First-principles data

formula  space group  case  functional  remark  maximum zone-center phonon frequency (no LO-TO splitting) [1/cm]
Ba3MoO6  C2/m, No. 12  +1.5% biaxial strain in the (001) plane  DFT-PBEsol  without LO-TO splitting  742
La2LiO6Ru  C2/m, No. 12  -  SevenNet-l3i5 (machine-learned potential)  not the ground state; without LO-TO splitting  641
Al6InN7  R3m, No. 160  -  PET-OMat-S+D3(BJ) (machine-learned potential)  without LO-TO splitting  861
D03 Fe3Ga  -  -  DFT-HSE06  without LO-TO splitting  260
hafnium ditelluride (HfTe2)  P63mc, No. 186  at 3 GPa  r2SCAN+D3(BJ)  without LO-TO splitting  198
F6LiRbZn  P312, No. 149  -  DFT-HSE06  without LO-TO splitting  472
AgCu2SbTe4  I-42m, No. 121  +1.5% biaxial strain in the (110) plane  DFT-r2SCAN  without LO-TO splitting  167
ordered Mg0.4Zn0.6O  I-4m2, No. 119  -  PET-OMat-S+D3(BJ) (machine-learned potential)  without LO-TO splitting  613
AgO4ScSn  I-4, No. 82  -  r2SCAN+D3(BJ)  without LO-TO splitting  756
ordered AuIn0.5Ga0.5Se2  I-4, No. 82  -  PET-OMat-S+D3(BJ) (machine-learned potential)  without LO-TO splitting  226
Zr3Te2Se  R32  -  optB88-vdW  without LO-TO splitting  225
HfTaPt10  C2/m  -1% biaxial strain in the (001) plane  DFT-r2SCAN  without LO-TO splitting  187
ordered InP0.5As0.5  R3m, No. 160  +3% biaxial strain in the (0001) plane  DFT-r2SCAN  without LO-TO splitting  316
Sr2RuH6  Fm-3m  +3% biaxial strain in the (001) plane  r2SCAN+D3(BJ)-ATM  without LO-TO splitting  1778
BaNa4P2  R-3m, No. 166  on the lattice of Na4RaP2  PET-MAD-S 1.6 (machine-learned potential)  without LO-TO splitting  248
CH3Cl  Cmc21  at 6 GPa  r2SCAN+D3(BJ)  without LO-TO splitting  3232